Computed values

r2SCAN on HSE06 geometries predicts that a molybdenum-for-hafnium substitution in monoclinic hafnium dioxide (P2_1/c) (charge -1, spin 3/2, about C1 symmetry, nucleus: Hf with 7 O at 2.03 to 2.24 Å, 3.35 Å from the atom with the most spin) has an integrated spin magnetization in the atom's Voronoi volume of 0.010 electrons.

DFT (r2SCAN) predicts that a hydrogen interstitial complexed with a hydrogen interstitial in alpha-quartz silicon(IV) oxide (P3_221) (charge 0, atom: O with 2 Si at 1.60 to 1.62 Å, 2.2 Å from the defect) has an O Bader charge q (ground state) of -1.62 e and a Bader charge difference Δq of O (defective minus pristine crystal) of 0.00 e.

r2SCAN on r2SCAN+rVV10 geometries predicts that a surface Si atom (bonded to 3 Si, and to Ta of the adsorbate; 0.4 Å below the adsorbate-free surface's top heavy atom) beside intact adsorbed TaCl5 on clean Si(100)-p(2×2) surface with asymmetric dimers (coverage 0.85 × 10¹⁴ cm⁻²) (remark: partly dissociated, with a bond stretched by over 18%; at best metastable, as a reacted form is lower) has a ground-state QTAIM charge of Si of -0.19 e and a Bader charge on Si in the core-hole state, including the charge of the hole of -1.36 e.

DFT (r2SCAN) predicts that an O atom (bonded to 2 In, 1 Ga and 1 Zn; 3.05 Å from the defect) at an O vacancy holding one H (charge -1; as H on metal; the missing O was bonded to 2 Ga and 1 Zn; nearest metals Ga at 1.4 Å, Ga at 1.4 Å, Zn at 1.9 Å, Ga at 3.8 Å and In at 3.8 Å) in InGaZnO4 (amorphous, low density, 5.24 g/cm³) (remark: not checked against measurements; a learned potential made the glass; metals trap two of the electrons, and in HSE06 such forms are almost never as stable as charge +1; without the cell's charged background, about 0.2 eV higher per unit of positive charge; with the core hole its sign may differ) has an O 1s binding energy shift without final-state effects, relative to the O average in the defect-free film of -0.38 eV and an O 1s binding energy shift without final-state effects, relative to the same atom in the absence of the defect of -0.17 eV.

r2SCAN-D4/SMD//B3LYP-D4 gives the solution-phase reaction H2O2 + Si(GeH3)(OSiH3)3 → H2O + Si(OGeH3)(OSiH3)3 (solvent: water) (pure water as a continuum only, non-dissociated solutes at 1 mol/L) (remark: checked against only a few measurements) a free energy of reaction ΔG_r (T = 25 °C) of -466.6 kJ/mol.

r2SCAN with an RPA correction predicts that the intrinsic stacking fault on (111) in GaAs (F-43m) has a fault energy per unit area of 46.7 mJ/m².

RPBE on rescaled rev-vdW-DF2 geometries predicts that Ni in place of one Mo atom 2.3 Å below the stepped Mo(321) surface (remark: the same calculation in rev-vdW-DF2 missed its lab check on pure metals) has a substitutional incorporation energy of Ni from its ferromagnetic elemental solid, with the displaced Mo placed in solid Mo of 0.93 eV and an E_segr from a like site at 4.0 Å depth to this site (negative if exothermic) of 0.13 eV.

RPBE//rev-vdW-DF2 gives the reaction SiF(CH3)3* → SiF(CH3)2* + CH3* on Ir(111) (remark: the reactant is unbound in this method, so this means little) an intrinsic activation energy of the surface step, from the adsorbed reactant of 1.45 eV.